First-principles data

| Formula | Symmetry | System | Theory | Remark | Result |
|---|---|---|---|---|---|
| dissociation of an isolated Ir(O)H2 molecule into IrH2 and O⁻ upon capture of a free electron | - | - | B2GP-PLYP-D3(BJ)//ωB97X-D3(BJ) | not checked against measurements | Eth (thermochemical, 0 K) 3.32 eV |
| titanium disilicide | No. 70 | suspended 1.21 nm diameter [100]-oriented nanowire, axes chosen so that a < b < c, 39-atom Ti13Si26 repeat unit | PBEsol on rescaled r²SCAN geometries | this method missed its lab check on elements' work functions; partly reconstructed from the ideal cut | electron work function 4.20 eV |
| polar o-phase (Pca21) Hf0.5Zr0.5O2 (011) film with 12 layers of metal ions and vacuum on both sides | - | polar c axis, alternating Hf/Zr planes, 1 × (F⁻ added to the positive face, O → F on the negative face) per 37 Å² surface cell | r²SCAN+rVV10 | not checked against measurements; the k-mesh can miss a band edge | electron affinity χ of the positively poled surface, referenced to the bulk conduction band minimum 4.12 eV; electron affinity E_vac − EC (bulk EC, surface with negative bound polarization charge) 1.93 eV |
| bond scission in CH3NH* to give CH3* and NH* on a β-Mo2N(001) slab terminated by Mo and N atoms | - | - | harmonic transition-state theory on rev-vdW-DF2 | this method missed its lab check on barriers | log₁₀ of the forward rate constant kf (s⁻¹) at 200 °C -2.2; log₁₀ of the forward rate constant kf (s⁻¹) at 300 °C 0.5; log₁₀ of the forward rate constant kf (s⁻¹) at 400 °C 2.4; log10 kb (s⁻¹ per site, unit coverages) at 300 °C -5.3 |
| amorphous WO3 with 4.1 OH/nm² (model of the native oxide on W) | - | reaction O-H* + Ru(C6H6)(chd) → O-Ru(C6H6)(chd·H)* (Ru(C6H6)(chd) = (benzene)(1,3-cyclohexadiene)ruthenium), 1.46 nm² of surface per supercell | optB88-vdW//r²SCAN+rVV10 | not checked against measurements; one patch of a glass that a learned potential made | reaction energy from the separated reactants to the adsorbed products -1.37 eV |
| (110)-oriented silicon in which every top surface atom carries one H atom | - | etch step (*Si)(*SiH)2SiH + HF(g) → (*Si)(*SiH)SiHF + *SiH2 (HF breaking the Si-Si chain bond), simulation box with 1.25 nm² in-plane area | rev-vdW-DF2//r²SCAN+rVV10 | r2SCAN+rVV10 missed its lab check on barriers | activation energy from the adsorbed state 1.79 eV; saddle-point energy relative to the separated-reactant asymptote 1.65 eV; reverse activation barrier 1.79 eV |
| second transition state in the aqueous cleavage of the Si-Si bond of Si(SiH3)2(OH)-SiH3 (a cluster model of silicon) by F⁻ | - | 3 further explicit waters, etchant at 1 mol/L, associative path; at this point: Si-Si breaks and H transfer | B3LYP-D4/C-PCM | - | Si(central)–Si(leaving) bond length 3.697 angstrom; magnitude of the imaginary wavenumber 58 1/cm |
| an O vacancy near the interface of amorphous Al2O3 on amorphous InGa3Zn2O8 | - | 1.9 Å into the amorphous Al2O3 from interface 1, at a site bonded to 2 Al + 1 Ga | TASK | one site in one model; a metastable level in HSE06; the same calculation in HSE06 missed its lab check | defect level (+1/0) above EV of a-InGa3Zn2O8 2.34 eV |
| acac adsorbed on Al/Ni-terminated NiAl(110) | - | acac: acetylacetonate | rev-vdW-DF2 | - | nearest surface Al distance from adsorbate O 1.83 angstrom; max. C-C bond length (adsorbate) 1.50 angstrom; r(C–O) within the adsorbate 1.29 angstrom |
| a-In-Zn-O (cation ratio In:Zn = 1:2) | - | O atom (bonded to 2 In and 2 Zn; 3.97 Å from the defect) at an O vacancy holding one H (charge -1; as H on metal; the missing O was bonded to 1 In and 3 Zn; nearest metals In at 1.9 Å, Zn at 1.9 Å, Zn at 2.3 Å, Zn at 2.4 Å and Zn at 3.6 Å) | HSE06 on r²SCAN geometries | such values missed their lab check; a learned potential made the glass; it may ionize in a larger cell; metals trap two of the electrons, and in HSE06 such forms are almost never as stable as charge +1 | ¹⁷O quadrupolar coupling constant C_Q 4.03 MHz |
| a parallel bilayer of BN midway between Ab Bc and Ab Ca stacking | - | sites lettered from the bottom, anions in capitals, in an applied vertical field D/ε0, positive upward, atoms held fixed | rev-vdW-DF2 | not checked against measurements | energy relative to Ab Bc stacking at -2 V/nm 3.37 meV per unit cell; energy relative to Ab Bc stacking at -1 V/nm 3.77 meV per unit cell; energy relative to Ab Bc stacking at -0.4 V/nm 4.01 meV per unit cell; energy relative to Ab Bc stacking at 0 V/nm 4.18 meV per unit cell; energy relative to Ab Bc stacking at 0.4 V/nm 4.34 meV per unit cell; energy relative to Ab Bc stacking at 1 V/nm 4.58 meV per unit cell |
| MoCl5 adsorbed on the Mo(110) surface precovered with 10.7 × 10^14 NH/cm² | - | slab area 1.12 × 10⁻¹⁴ cm² per cell | optB88-vdW//rev-vdW-DF2 | the same calculation in rev-vdW-DF2 missed its lab check on clean surfaces; the layer rearranges into a higher form than its reference, and a lower one may exist; an adsorbed state may be short-lived; it may split as it lands | coverage-induced change in adsorption energy from the clean surface (positive if weaker) 3.16 eV |